Calculated properties

| compound | symmetry | case | method | average P 2p3/2 binding energy in the initial-state approximation [eV] | range of initial-state P 2p3/2 binding energies across sites [eV] |
|---|---|---|---|---|---|
| Li2Mn3O28P9 | P-1, no. 2 | element: P | r2SCAN, initial state alone | 130.43 | 3.08 |